DFT results

Q: What does MACE-MPA-0 (machine-learned potential) give for PtPdAu$_{6}$ (space group P4/mmm) ((001) plane strained biaxially by -2.4%)?
A: The E(ε) − E(0) is 7.536 meV/atom and the avg. in-plane stress (+ = tension) is -3.117 GPa.

Q: What does CHGNet 0.3.0 (machine-learned potential) give for Ta$_{4}$MoC$_{5}$ (space group R$\bar{3}$m) ((10$\bar{1}$0) plane strained biaxially by -1.5%)?
A: The E(ε) − E(0) is 3.761 meV/atom and the avg. in-plane stress (+ = tension) is -3.694 GPa.

Q: What does MACE-MPA-0 (machine-learned potential) give for SnSiO$_{4}$ (space group P2$_{1}$) (uniaxial strain ε = +3.6% along [100])?
A: The E(ε) − E(0) is 3.407 meV/atom and the axial stress under uniaxial loading (tensile positive) is 2.003 GPa.

Task: estimate the EAM (force field) result for WMo (space group P2/m) ((001) plane strained biaxially by +2%).
Answer: E(ε) − E(0) 19.33 meV/atom and avg. in-plane stress (+ = tension) 9.564 GPa

Task: estimate the optB88-vdW result for h-BN (space group P6$_{3}$/mmc) (uniaxial strain ε = -1.5% along [1$\bar{1}$00]).
Answer: E(ε) − E(0) 5.575 meV/atom and axial stress under uniaxial loading (tensile positive) -12.91 GPa

Q: What does r2SCAN give for HfTiZr$_{2}$O$_{8}$ (space group P$\bar{1}$) ((001) plane strained biaxially by -3%)?
A: The E(ε) − E(0) is 26.59 meV/atom and the avg. in-plane stress (+ = tension) is -11.80 GPa.

Q: What does LDA give for HfTiTaN3 (space group P-3m1) (+1.5% biaxial strain in the (0001) plane) (remark: doubtful)?
A: The E(ε) − E(0) is 6.918 meV/atom.

Task: estimate the PET-MAD-S 1.6 (machine-learned potential) result for HfMoCo$_{2}$Si$_{2}$ (space group Pmc2$_{1}$) ((001) plane strained biaxially by -1.5%).
Answer: E(ε) − E(0) 6.887 meV/atom and avg. in-plane stress (+ = tension) -5.650 GPa

Task: estimate the SevenNet-0 (machine-learned potential) result for Ni$_{3}$Sn$_{2}$Sb$_{2}$ (space group Cm) ((001) plane strained biaxially by +1%).
Answer: E(ε) − E(0) 0.817 meV/atom and avg. in-plane stress (+ = tension) 0.701 GPa

Task: estimate the CHGNet 0.3.0 (machine-learned potential) result for MgCdZnO$_{3}$ (space group P3m1) (uniaxial strain ε = -0.75% along [1$\bar{1}$00]).
Answer: E(ε) − E(0) 0.029 meV/atom and axial stress under uniaxial loading (tensile positive) -0.529 GPa

Q: What does PBEsol+U give for CdZnTe2 (space group P3m1) (-2.4% biaxial strain in the (0001) plane)?
A: The E(ε) − E(0) is 9.993 meV/atom and the avg. in-plane stress (+ = tension) is -2.111 GPa.

Q: What does PBE give for Sr2MgWO6 (space group I4/m) (-3.6% biaxial strain in the (001) plane, other dimensions held)?
A: The E(ε) − E(0) is 34.87 meV/atom and the avg. in-plane stress (+ = tension) is -12.93 GPa.

Task: estimate the PBE result for alpha-cristobalite SiO2 (space group P41212) (+1% uniaxial strain along [110]).
Answer: E(ε) − E(0) 0.175 meV/atom and axial stress under uniaxial loading (tensile positive) 0.575 GPa

Task: estimate the PBE+D3 result for Ag$_{2}$In (space group Pmm2) ((100) plane strained biaxially by -1.2%) (remark: doubtful).
Answer: E(ε) − E(0) 2.118 meV/atom

Task: estimate the CHGNet 0.3.0+D3(BJ) (machine-learned potential) result for AuHO (space group Aem2) ((100) plane strained biaxially by -1.6%).
Answer: E(ε) − E(0) 1.771 meV/atom and avg. in-plane stress (+ = tension) -1.422 GPa

Task: estimate the MACE-MPA-0 (machine-learned potential) result for Y2RhZn (space group P4/mmm) (-3% biaxial strain in the (001) plane).
Answer: E(ε) − E(0) 13.93 meV/atom and avg. in-plane stress (+ = tension) -3.216 GPa